- CaF2-type Ga₂Pt, biaxial ε∥ = -2%, (110) plane: PBE (remark: doubtful) energy relative to the unstrained cell 8.237 meV/atom